Computed values

Crystal  Symmetry  System  Method  E(2+/+) - E_VBM [eV]  E_CBM - E(2+/+) [eV]  E(+/0) - E_VBM [eV]  Donor ionization energy (+/0) [eV]  Acceptor ionization energy (0/-) [eV]  E_CBM - E(0/-) [eV]
BaGa₂Si₂O₈  C2/c, no. 15  O interstitial (Oᵢ)  r2SCAN with HSE06 band edges  0.33  5.67  1.39  4.60  3.00  3.00